Calculated properties

When the etch step (*O)3SiCl + HF(g) + H2O(g) → (*O)2SiClF + *OH + H2O(g) (HF breaking the Si-O back bond, with H2O as the proton's relay) on hydroxylated α-cristobalite SiO₂(101) (4.9 OH/nm², single silanols) (1.63 nm² cell) is calculated with HSE06-D3(BJ)//r2SCAN+rVV10 (remark: not checked against measurements), the co-adsorption energy of the two reactant molecules (negative if bound) is -1.32 eV, the ΔE (separated reactants → separated products) is 0.32 eV, the energy of the separated products relative to the separated reactants for the best site found is -0.30 eV and the ΔE (separated reactants → adsorbed products) is -0.13 eV.